{"formula": "substrate-free HfO2 film with a thickness of 8 cation layers, cut parallel to the (011) plane of the polar Pca21 crystal", "case": "polar axis c, with 1 × (O²⁻ added on the positive face and O²⁻ taken off on the negative face) per 37 Å² cell", "xc": "one-shot HSE06 on r2SCAN+rVV10 orbitals and geometries", "remark": "not checked against measurements", "energy of the parent bulk crystal relative to the bulk monoclinic (P21/c) phase [meV per cation]": 71.9}
{"formula": "a free-standing (011) film of 8 cation layers cut from polar orthorhombic (Pca21) ZrO2", "case": "polar axis c, with 1 × (3 O replaced by 2 N) on each face per 38 Å² cell", "xc": "PBEsol on r2SCAN+rVV10 geometries", "remark": "not checked against measurements", "energy of the parent bulk crystal relative to the bulk monoclinic (P21/c) phase [meV per cation]": 52.3}
{"formula": "a free-standing (001) film of 4 cation layers cut from tetragonal (P42/nmc) Hf0.5Zr0.5O2", "case": "indexed on a 3.6 × 3.6 × 5.2 Å cell, Hf and Zr in alternate planes, with 2 H2O taken up on each face per 26 Å² cell", "xc": "LDA on r2SCAN+rVV10 geometries", "remark": "not checked against measurements", "energy of the parent bulk crystal relative to the bulk monoclinic (P21/c) phase [meV per cation]": 84.5}